Calculated properties

Task: estimate the r2SCAN result for LiPdBe2 [P4/mmm].
Answer: E_form -0.2 eV per atom

Task: estimate the HSE06 result for LiHf2N3 [Cmce].
Answer: E_form -1.5 eV per atom

Task: estimate the r2SCAN result for Li7Ge2VO10 [Cm].
Answer: E_form -2.3 eV per atom

Q: What does HSE06 give for NaAlSiO4 [I-4, tetragonal]?
A: The E_form is -2.9 eV per atom.
As measured, NaAlSiO4 (nepheline, P63) has a formation enthalpy of -497 kcal/mol (298 K).

Q: What does r²SCAN+rVV10 give for Cu2HgSiTe4 [P-42m, tetragonal]?
A: The E_form is -0.1 eV per atom.

Task: estimate the r2SCAN result for lead tetrafluoride [R3m, rhombohedral].
Answer: E_form -2.0 eV per atom
In experiments on PbF4 (I4/mmm), the formation enthalpy is -222.3 kcal/mol (single crystal, 298 K).

Task: estimate the r²SCAN+D4 result for ZnWO2Cl4 [Cm, monoclinic].
Answer: E_form -1.7 eV per atom

Q: What does r2SCAN give for Ba2PdO4 [I4/mmm]?
A: The E_form is -2.0 eV per atom.

Task: estimate the r2SCAN result for Rb2Mg4P3 [P-3m1, trigonal].
Answer: E_form -0.7 eV per atom

Q: What does r²SCAN+rVV10 give for Hg2SnF6 [P-1, triclinic]?
A: The E_form is -2.2 eV per atom.

Task: estimate the r2SCAN result for PdCuH2 [P4/mmm].
Answer: E_form 0.0 eV per atom

Q: What does r²SCAN+rVV10 give for Ag3AsI6 [R3, rhombohedral]?
A: The E_form is -0.2 eV per atom.

Task: estimate the r²SCAN+rVV10 result for AgAsS2 [Cmc2_1, orthorhombic].
Answer: E_form -0.1 eV per atom

Task: estimate the r2SCAN result for CsRb(BF4)2 [R-3m, rhombohedral].
Answer: E_form -3.3 eV per atom

Task: estimate the r2SCAN result for silver chromium diselenide [R3m, rhombohedral].
Answer: E_form -0.6 eV per atom

Task: estimate the r²SCAN+rVV10 result for sodium tungstate [C2/c, monoclinic].
Answer: E_form -2.3 eV per atom
Measurements on Na2WO4 (Fd-3m) find a formation enthalpy of -370.2 kcal/mol (298 K).